First-principles data

PET-OMat-S (machine-learned potential) predicts that orthorhombic V5Cr(100) surface (Cmmm) (6.2 Å thick film) has a surface energy σ of 2.56 J m-2.
DFT-r2SCAN gives tetragonal ScRu4Sn3(100) surface (I4/mmm) (11.2 Å thick film) a surface energy σ of 1.65 J m-2.
DFT-r2SCAN gives the (100) surface of YAu2Ga2 (I4/mmm) (7.9 Å film) a surface energy σ of 1.16 J m-2.
DFT-HSE06 predicts that monoclinic Ga2AlB2P5(010) surface (Cm) (5.3 Å thick film) has a surface energy σ of 1.04 J m-2.